* InAsO4 (space group Cmmm): SevenNet-0 (machine-learned potential) lowest Γ-point phonon frequency excluding acoustic modes (imaginary reported as negative) 84.47 cm^-1
* Ba4Hf3O10 (space group I4/mmm): DFT-PBEsol lowest Γ-point phonon frequency excluding acoustic modes (imaginary reported as negative) 50.07 cm^-1
* Hf2GaSb3 (space group P-4m2), under an applied pressure of 3 GPa: DFT-r2SCAN lowest Γ-point phonon frequency excluding acoustic modes (imaginary reported as negative) 80.27 cm^-1
* ScHfZnIn (space group P4mm): DFT-PBEsol lowest Γ-point phonon frequency excluding acoustic modes (imaginary reported as negative) 98.87 cm^-1, e-ph resistivity at 300 K (I ∥ ab) 43.38 μΩ cm, c-axis resistivity due to electron-phonon scattering at 300 K 72.37 μΩ cm, electron-phonon coupling parameter 0.274, average distance an electron travels between collisions at 300 K 4.817 nm
* YTiAl4 (space group F-43m): HISS lowest Γ-point phonon frequency excluding acoustic modes (imaginary reported as negative) 161.5 cm^-1
* InAl2B2As5 (space group R3m): DFT-r2SCAN lowest Γ-point phonon frequency excluding acoustic modes (imaginary reported as negative) 40.76 cm^-1
* HfTa3Rh4 (space group Cm), -0.8% biaxial strain in the (001) plane: DFT-PBEsol lowest Γ-point phonon frequency excluding acoustic modes (imaginary reported as negative) 74.56 cm^-1
* Pb4SSe2Te (space group R3m): DFT-HSE06 lowest Γ-point phonon frequency excluding acoustic modes (imaginary reported as negative) 15.74 cm^-1
* Y2NiP (space group Amm2): DFT-PBEsol lowest Γ-point phonon frequency excluding acoustic modes (imaginary reported as negative) 127.2 cm^-1, electron-phonon coupling parameter 0.464, average distance an electron travels between collisions at 300 K 2.828 nm
* Au2AgZn (space group P4/mmm): DFT-HSE06 lowest Γ-point phonon frequency excluding acoustic modes (imaginary reported as negative) 63.24 cm^-1
* CsNaPH (space group P3m1): DFT-r2SCAN lowest Γ-point phonon frequency excluding acoustic modes (imaginary reported as negative) 83.12 cm^-1, relative permittivity εr (electronic contribution, averaged over directions) 4.195, long-wavelength index of refraction (isotropic average) 2.048
* Cu3O (space group P-31m), under an applied pressure of 3 GPa: SevenNet-l3i5 (machine-learned potential) (remark: doubtful: it relaxed to a cell whose proportions differ from the given one's by over 8%) lowest Γ-point phonon frequency excluding acoustic modes (imaginary reported as negative) 104.3 cm^-1
* chalcopyrite silver selenogallate, uniaxial strain ∥ [110]: +2.4%: DFT-HSE06 lowest Γ-point phonon frequency excluding acoustic modes (imaginary reported as negative) 30.11 cm^-1
* orthorhombic calcium metagermanate perovskite, ε_biax = -0.75% in the (100) plane: DFT-r2SCAN lowest Γ-point phonon frequency excluding acoustic modes (imaginary reported as negative) 151.5 cm^-1, relative permittivity εr (electronic contribution, averaged over directions) 4.046, long-wavelength index of refraction (isotropic average) 2.012
* MoPt2-type VPt2 (space group Immm): DFT-HSE06 lowest Γ-point phonon frequency excluding acoustic modes (imaginary reported as negative) 110.2 cm^-1
* MgCd2Zn2O5 (space group R3m): DFT-r2SCAN lowest Γ-point phonon frequency excluding acoustic modes (imaginary reported as negative) 32.35 cm^-1
* LiGaSeS (space group I2_12_12_1), ε_biax = +1.5% in the (001) plane: optB88-vdW lowest Γ-point phonon frequency excluding acoustic modes (imaginary reported as negative) 93.26 cm^-1
* PtCd2 (space group Fm-3m): DFT-PBEsol lowest Γ-point phonon frequency excluding acoustic modes (imaginary reported as negative) 126.0 cm^-1
* PtN2O2 (space group R-3m), at 3 GPa: rev-vdW-DF2 lowest Γ-point phonon frequency excluding acoustic modes (imaginary reported as negative) 99.19 cm^-1
* PdAu2In4 (space group R-3m): PET-OMat-S (machine-learned potential) lowest Γ-point phonon frequency excluding acoustic modes (imaginary reported as negative) 45.80 cm^-1
* SnGe7Si4 (space group P1), ε_biax = +1.6% in the (001) plane, all other strains zero: DFT-r2SCAN lowest Γ-point phonon frequency excluding acoustic modes (imaginary reported as negative) 68.74 cm^-1
* TiIrCdAl (space group F-43m): DFT-PBEsol lowest Γ-point phonon frequency excluding acoustic modes (imaginary reported as negative) 104.9 cm^-1
* Li2ZrCl6 (lithium hexachlorozirconate) (space group R-3): rVV10 lowest Γ-point phonon frequency excluding acoustic modes (imaginary reported as negative) 87.00 cm^-1
* Y3LiAl3Ge2 (space group P-62m): PET-MAD-S 1.6 (machine-learned potential) lowest Γ-point phonon frequency excluding acoustic modes (imaginary reported as negative) 114.4 cm^-1
* ZrSn2O6 (space group P-31m): DFT-HSE06 lowest Γ-point phonon frequency excluding acoustic modes (imaginary reported as negative) 108.5 cm^-1
* ScW (space group P4/nmm): DFT-r2SCAN lowest Γ-point phonon frequency excluding acoustic modes (imaginary reported as negative) 113.3 cm^-1, e-ph resistivity at 300 K (I ∥ ab) 16.89 μΩ cm, c-axis resistivity due to electron-phonon scattering at 300 K 51.04 μΩ cm, electron-phonon coupling parameter 0.245, average distance an electron travels between collisions at 300 K 8.033 nm
* YAgSn2S4 (space group P2/m), uniaxial strain ∥ [001]: +2%: DFT-PBEsol lowest Γ-point phonon frequency excluding acoustic modes (imaginary reported as negative) -35.09 cm^-1
* rhombohedral trinickel carbide, ε_biax = +1% in the (10-10) plane: DFT-PBEsol lowest Γ-point phonon frequency excluding acoustic modes (imaginary reported as negative) 133.5 cm^-1
* Mg2Zn3O5 (space group I4/mmm): DFT-PBEsol lowest Γ-point phonon frequency excluding acoustic modes (imaginary reported as negative) 102.6 cm^-1
* Sc2PtCuAl4 (space group Amm2): DFT-PBEsol lowest Γ-point phonon frequency excluding acoustic modes (imaginary reported as negative) 117.0 cm^-1, electron-phonon coupling parameter 0.254, average distance an electron travels between collisions at 300 K 10.41 nm
* TaCoGe (space group P4/nmm): DFT-HSE06 lowest Γ-point phonon frequency excluding acoustic modes (imaginary reported as negative) 91.85 cm^-1
* SrCa2S3 (space group P-3m1): MACE-MPA-0+D3(BJ) (machine-learned potential) lowest Γ-point phonon frequency excluding acoustic modes (imaginary reported as negative) 103.6 cm^-1